Li2GeS3 (Cmc21) by strained cells' levels (r²SCAN, without spin-orbit coupling) -> deformation potential constant E1 for electrons 2.0 eV
Cu2ZnGeTe2S2 (P1, #1), temperature: 300, bands: hse06, carriers: electrons, doping: 19 by strained cells' levels (r²SCAN, without spin-orbit coupling) -> deformation potential constant E1 for electrons 5.0 eV
Ba2ZnSi2O7 (C2/c, #15) by strained cells' levels (r²SCAN, without spin-orbit coupling) -> deformation potential constant E1 for electrons 4.1 eV
ilmenite-type CuVO3 (R-3, #148) by strained cells' levels (r²SCAN, without spin-orbit coupling) -> deformation potential constant E1 for electrons 1.9 eV
strontium orthogermanate (P2_1/c, #14) by strained cells' levels (r²SCAN, without spin-orbit coupling) -> deformation potential constant E1 for electrons 3.9 eV
TlLaF4 (Pnma, #62), temperature: 900, bands: hse06, carriers: electrons, doping: 19 by strained cells' levels (r²SCAN, without spin-orbit coupling) -> deformation potential constant E1 for electrons 3.0 eV
Mg3In2Se6 (R-3m), temperature: 900, bands: hse06, carriers: electrons, doping: 19 by strained cells' levels (r²SCAN, without spin-orbit coupling) -> deformation potential constant E1 for electrons 3.2 eV
AgGaSnSe4 (I-4, #82) by strained cells' levels (r²SCAN, without spin-orbit coupling) -> deformation potential constant E1 for electrons 3.1 eV
InGeSe3 (P-31m, #162) by strained cells' levels (r²SCAN, without spin-orbit coupling) -> deformation potential constant E1 for electrons 4.5 eV
Tl2CdSnTe4 (I-42m, #121) by strained cells' levels (r²SCAN, without spin-orbit coupling) -> deformation potential constant E1 for electrons 1.0 eV
chalcopyrite copper gallium sulfide by strained cells' levels (r²SCAN, without spin-orbit coupling) -> deformation potential constant E1 for electrons 7.3 eV
Rb2SiAs2 (Ibam, #72) by strained cells' levels (r²SCAN, without spin-orbit coupling) -> deformation potential constant E1 for electrons 0.6 eV
ZnBeTe2 (I-42d, #122), temperature: 900, bands: hse06, carriers: electrons, doping: 19 by strained cells' levels (r²SCAN, without spin-orbit coupling) -> deformation potential constant E1 for electrons 2.9 eV
Ag2MgSiTe4 (I-42m, #121) by strained cells' levels (r²SCAN, without spin-orbit coupling) -> deformation potential constant E1 for electrons 4.1 eV
BaCuScS3 (Cmcm, #63) by strained cells' levels (r²SCAN, without spin-orbit coupling) -> deformation potential constant E1 for electrons 1.5 eV
BiSc(BO3)2 (R-3) by strained cells' levels (r²SCAN, without spin-orbit coupling) -> deformation potential constant E1 for electrons 4.9 eV